Simulation summary

Calculations on a palladium-for-gallium substitution in gallium nitride (GaN) (in its lowest form at each charge) with DD-r2SCAN (remark: not checked against measurements) yield a transition level above valence band (+1/0) of 0.71 eV, a pressure coefficient of the transition level's height above the valence band (+1/0) of 4 meV/GPa and a pressure coefficient of the transition level's depth below the conduction band (+1/0) of 34 meV/GPa.